According to mBJ, As2CsKMg2 (P4mm) has a mean electron mass of 0.25 m_e.
According to r2SCAN, a (001)-oriented C3Nb2Ti2 surface (C2/m) (15.8 Å film) has a mean distance to the nearest neighbour of 2.108 Å, a distance between the film's outermost nuclei of 14.23 Å and a shortest distance between two atoms of 2.036 Å.
According to r2SCAN, the (0001) surface of TiAu3Zn3 (R-3) (12.0 Å film) (remark: doubtful) has a work function of 3.93 eV.
According to r2SCAN+SOC, a (110)-oriented GaIrRhZn surface (F-43m) (8.5 Å film) (remark: doubtful) has a density of states within about 0.2 eV of the Fermi level of 0.504 states/eV per atom.